First-principles data

Q: What does CCSD(T)//ωB97X-D3(BJ) give for the gas-phase dissociative ionization e⁻ + nacnac → CH3NCCHC(CH3)NCH3⁺ + CH3 + 2 e⁻ (parent molecule: the neutral radical of the N,N'-dimethyl-2,4-pentanediiminato ligand) (remark: not checked against measurements)?
A: The thermochemical reaction threshold ΔE(0 K) is 9.03 eV.

Q: What does HSE06 on r2SCAN geometries give for an O vacancy (charge +1; the missing O was bonded to 2 In and 1 Ga; nearest metals In at 1.8 Å, In at 2.2 Å, Ga at 2.8 Å, In at 3.2 Å and In at 3.5 Å) in a-In–Ga–Zn–O with cation ratio In:Ga:Zn = 10:1:1 (remark: not checked against measurements; a learned potential made the glass; it may ionize in a larger cell; this form is never the stable one in HSE06)?
A: The root-mean-square width of the entire electron spin resonance spectrum arising from indium, gallium and hydrogen hyperfine interactions is 477.1 mT, the rms EPR linewidth ΔB_rms (whole pattern, In, Ga and H hyperfine structure, top-contributing nucleus left out) is 21.0 mT and the spin participation ratio (as a fraction of a cell of about 180 atoms) is 0.027.

Task: estimate the ωB97M-V/SMD//B3LYP-D4 result for the Si(OSiH3)2(SiH3)-H + H2O2 + HF reaction in water oxidizing the Si-H bond (cluster model of silicon's native oxide) (3 additional explicit water molecules, 1 M preassociated etchant, stepwise oxidation) (remark: this method missed its lab check).
Answer: reactant complex (RC) electronic energy relative to infinitely separated reactants -24.2 kJ/mol, electronic energy change from the isolated reactants to the first TS (silicon–oxygen bond formation and hydrogen transfer) 13.8 kJ/mol, electronic energy change on forming the intermediate adduct from the isolated reactants 11.0 kJ/mol, E_el(TS2) − E_el(separated reactants) for H-O bond formation, Si-H and O-O bond cleavage and H transfer 74.4 kJ/mol and relative electronic energy of the product complex (separated reactants set to zero) -496.3 kJ/mol

Task: estimate the r²SCAN result for F on O's site next to Ti on Hf's site in monoclinic HfO2 (P21/c) (on the O site with 3 Hf neighbours at a mean 2.08 Å, net spin 0 μB at charge +1 and 1 μB at charge 0, in a metastable form at charge 0).
Answer: generalized coordinate change ΔQ, charge states +1/0 1.70 amu^½ Å and largest atomic displacement between the +1 and 0 charge states 0.13 angstrom

Task: estimate the r²SCAN result for polar o-HfO2 with 3.12% of the cations replaced by Be and 1.56% of the O sites left vacant as compensation (in-plane lattice fixed to the polar phase's (001) plane at +2% biaxial strain, most stable orientation of this phase, one Hf31BeO63 special quasirandom structure) (remark: not checked against measurements).
Answer: pseudocubic lattice parameter, shortest axis 4.985 angstrom, median of the three pseudocubic lattice parameters 5.146 angstrom and longest pseudocubic lattice parameter 5.353 angstrom

Q: What does RPBE give for an ordered alloy formed by replacing 1 out of every 16 Cu atoms with Mg in Cu (No. 225) (neutral Cu15Mg cell of space group Im-3m, uniaxial tension along [110], other stress components relaxed)?
A: The true stress σ at a tensile strain of 1% is 1.02 GPa, the true stress σ at a tensile strain of 2.5% is 2.32 GPa, the true stress σ at a tensile strain of 5% is 3.55 GPa, the true stress σ at a tensile strain of 6.2% is 3.77 GPa, the true stress σ at a tensile strain of 7.5% is 3.82 GPa and the true stress σ at a tensile strain of 8.1% is 3.77 GPa.

Q: What does r²SCAN give for Cd on Ga's site next to a vacancy of P in zinc-blende GaP (F-43m) (charge 0)?
A: The ⟨q_Bader⟩ over 2 Ga atoms at 2.6 Å from the defect centre is 0.61 e, the Ga Bader charge (one atom, 2.8 Å from the defect center) is 0.66 e, the ⟨q_Bader⟩ over 3 P atoms at 3.2 Å from the defect centre is -0.78 e, the ⟨q_Bader⟩ over 6 P atoms at 3.9 Å from the defect centre is -0.78 e, the ⟨q_Bader⟩ over 2 Ga atoms at 4.2 Å from the defect centre is 0.79 e and the ⟨q_Bader⟩ over 2 P atoms at 4.4 Å from the defect centre is -0.79 e.

Q: What does HSE06 give for the Co interstitial in zincblende Si0.5Ge0.5 (an ordered alloy, charge 0, spin 3/2, about Td symmetry, nucleus: Si with 4 Ge at 2.41 to 2.44 Å and 1 Co at 2.44 Å, 2.44 Å from the atom with the most spin, mean of 4 alike) (remark: the isotropic part lacks core polarization)?
A: The isotropic part of the ²⁹Si hyperfine tensor is -11.0 MHz and the ²⁹Si dipolar hyperfine coupling T (A∥ = a_iso + 2T) is 0.36 MHz.

Task: estimate the r2SCAN+rVV10//rev-vdW-DF2 result for the reaction MoH2Cp2* → MoH2(cyclo[CCHCHCHCH])(Cp)* + H* on Mo(110) precovered with 11.4 H per nm² (simulation cell of 1.75 nm² in the surface plane) (remark: the same calculation in rev-vdW-DF2 missed its lab check on clean surfaces' barriers; an adsorbate's ring lies on the surface, and has nearly left its metal; an adsorbed state may be short-lived; the barrier may be far too high, as the path may not begin at the reactant's lowest pose).
Answer: E_a from the adsorbed reactant 1.19 eV

Task: estimate the r2SCAN+rVV10 result for the reaction OH* + EtOH → OEt* + H2O (surface group's replacement) on hexagonal wurtzite ZnO(0001) surface hydroxylated with 5.6 bridge-bonded OH per nm² (1.08 nm² slab cell) (remark: the polar slab has an unscreened field; the product isn't quite the equation's).
Answer: Zn-O bond length of the newly formed bond in the product 2.19 angstrom and H-O bond length of the newly formed bond in the product 0.96 angstrom

Q: What does rev-vdW-DF2 give for an ordered monolayer of the carboxylic acid C12H25NO2 (R-COOH → RCOO* + ½ H2, R = 11-aminoundecyl) on bare TiN(100) (3.74 molecules per nm², 1 per cell) (remark: this kind of calculation missed its lab check; such tilts were far too large)?
A: The tilt angle of the tails relative to the surface normal is 48 °.

Task: estimate the r²SCAN result for an O atom (bonded to 2 W at 2.03 to 2.45 Å and 2 Hf at 2.12 to 2.35 Å; 2.4 Å from the defect's centre; 1.7 Å into the orthorhombic Hf0.5Zr0.5O2 from the electrode's outer plane that the polarization points away from) at interstitial H (0.9 Å outside the electrode's outer plane that the polarization points away from) in a stack of W(001)/o-Hf0.5Zr0.5O2/W(001) heterostructure with excess O at an areal density of 6.0 nm⁻² (remark: one small model of the interface; the stack has a lower, rebuilt form).
Answer: Bader charge on O in the ground state -1.27 e and occupancy gain of the atom carrying the core hole (states within about ±1 eV of E_F) -0.02

Q: What does RPBE give for Ru at the Mo(110)/N-terminated wurtzite AlN(000-1) coincidence interface (area per solute 0.84 nm², supercell with 6:5 surface cells, rotation angle 19.5°, in-plane strains in AlN of 1.4% and -0.6%) (remark: the same calculation in r2SCAN missed its lab check; an idealized interface, with no sites tried inside the AlN)?
A: The Rice-Wang strengthening energy per solute atom (positive = strengthening, negative = embrittling), solute remaining on the Mo surface is -0.02 eV.

Task: estimate the transition-state theory on PBEsol with r2SCAN+rVV10's prefactor result for isolated Ir(ads) on biaxially strained Ag(111) (ε = −3%, compressive) (remark: not checked against measurements; functionals disagree on its spin).
Answer: single-path hopping rate in the most favourable direction at 25 °C 3.6e+10 s⁻¹

Q: What does DD-r2SCAN give for the H interstitial in ZrSiO4 (No. 141) (spin-polarized, total moment 1 μB at charge state 0 and 0 μB at charge state -1, not the lowest-energy structure but a metastable one at charge state 0) (remark: one charge is never the lowest (negative U); such values missed their lab check)?
A: The energy released on relaxing charge state 0 from the equilibrium geometry of charge state -1 to its own is 2.13 eV and the energy released on relaxing charge state -1 from the equilibrium geometry of charge state 0 to its own is 2.65 eV.

Q: What does r2SCAN + one-dimensional multiphonon theory with HSE06 coupling give for Mg on Si's site next to Ti on Si's site in beta-Si3N4 (P63/m) (net spin 0 μB at charge 0 and 1 μB at charge -1, in a metastable form at charge -1) (remark: the spin is unsure; one vibration describes it poorly; the carrier changes its orbital on the way; the carrier moves to other atoms on the way, and a lower barrier may exist; such values missed their lab check badly, and real capture can be far faster)?
A: The σ_n(T = 300 K) for direct multiphonon capture of an electron at a defect of charge 0 is 8.1e-21 cm².

Q: What does r2SCAN+rVV10 give for a gain peak (mostly the Si-H stretch of SiH bonded to three Ru) in the infrared difference spectrum (after less before, reacting groups only, field normal to the surface, 20 cm-1 line width) of the step SiH3(NiPr2) → SiH3* + NiPr2* on pristine Ru(0001) slab (lateral cell size 1.0 nm²) (remark: such values missed their lab check in r2SCAN+rVV10; the product may have lower forms)?
A: The harmonic normal-mode frequency is 2178 cm⁻¹.

Task: estimate the r2SCAN with half a core hole result for an O atom (neighbours In at 2.06 Å (which has 5 O), In at 2.07 Å (6 O), In at 2.14 Å (6 O)) in a-In–Ga–Zn–O with cation ratio In:Ga:Zn = 3:2:1 (defect-free, melt-quenched sample 5, broadened by 1 eV, energy scale aligned to the experimental peak of ZnO) (remark: not checked against measurements; a learned potential made the glass).
Answer: σ_peak (O K-edge absorption, 1st of 3 peaks) 1.08 Mb, O K-edge XAS peak cross-section (peak 2 of 3) 0.90 Mb and O K-edge absorption cross section at the 3rd of 3 peaks 0.76 Mb

Q: What does PBEsol at r2SCAN's lattice give for the P-C pair (P_{Si}–C_{Si}) in 3C-SiC (3C polytype, charge +1, Cs symmetry, local vibrational mode: the 3rd highest of 6, mostly of atoms other than the defect's C and P, in a phonon gap) (remark: its lab check passed, but had no case like this)?
A: The mode frequency (harmonic) is 713 cm⁻¹.

Q: What does r²SCAN give for an O atom (bonded to 1 In and 4 Zn at 1.90 to 2.25 Å) in a-In–Ga–Zn–O with cation ratio In:Ga:Zn = 2:1:3 (quenched structure 4, no defects) (remark: such values missed their lab check; a learned potential made the glass; the sign means little, as η is near 1)?
A: The electric quadrupole coupling constant C_Q of the O-17 nucleus is 1.11 MHz and the quadrupolar asymmetry parameter η_Q is 0.98.

Q: What does r²SCAN give for an O atom (bonded to 1 In and 3 Zn; 3.05 Å from the defect) at an O vacancy (charge +2; the missing O was bonded to 1 In and 3 Zn; nearest metals Zn at 2.4 Å, In at 2.4 Å, Zn at 2.5 Å, Zn at 2.7 Å and Zn at 2.9 Å) in amorphous In-Zn oxide (In:Zn = 1:3) (remark: not checked against measurements; a learned potential made the glass; without the cell's charged background, about 0.2 eV higher per unit of positive charge; with the core hole its sign may differ)?
A: The O 1s binding energy shift in the initial-state approximation, relative to the O mean in the pristine film is 0.32 eV and the initial-state O 1s core-level shift (CLS) from the same atom's binding energy in the pristine structure is 0.34 eV.

Q: What does RPBE ΔSCF on r2SCAN+rVV10 geometries give for a surface Si atom (bonded to H, Si and 4 Ti, and to Al of the adsorbate; 0.1 Å above the adsorbate-free surface's top heavy atom) beside reacted AlHMe2 (split into C2H6Al (on Si and Ti) and H (on Si and Ti)) on pristine (001) facet of C54-type TiSi2 (0.64 nm⁻² coverage) (remark: its lab check passed, but had no case like this; the thin slab distorts; the surface is metastable, as it has a lower form; other products may be lower)?
A: The Si 2p3/2 core-level binding energy relative to E_F (calibrated against one experimental peak) is 99.33 eV and the ΔE_B(Si 2p3/2) relative to the substrate line is 0.25 eV.

Q: What does ωB97M-V//ωB97X-D3(BJ) give for the gas-phase ion-pair formation e⁻ + HNMe2 → NMe2⁺ (rearranged) + H⁻ + e⁻ (parent molecule: dimethylamine) (remark: not checked against measurements)?
A: The thermochemical reaction threshold ΔE(0 K) is 8.92 eV.

Task: estimate the HSE06 result for an O vacancy holding one H (charge 0; as H on metal; the missing O was bonded to 2 Ga and 2 Zn; nearest metals Ga at 1.8 Å, Ga at 2.1 Å, Zn at 2.5 Å, Zn at 2.9 Å and Zn at 2.9 Å) in a-In–Ga–Zn–O with cation ratio In:Ga:Zn = 1:3:6 (remark: not checked against measurements; a learned potential made the glass).
Answer: E_q − ½(E_(q−1) + E_(q+1)) (> 0: charge state q never stable) 1.60 eV